First-principles data

| Formula | Symmetry | Functional | Remark | ΔHf [eV per atom] |
|---|---|---|---|---|
| TlNiGaF6 | P312 | DFT-PBEsol | - | -2.11 |
| Ni2HfGe2 | I4/mmm | DFT-HSE06 | doubtful: it includes the strain energy of another functional's geometry | -0.54 |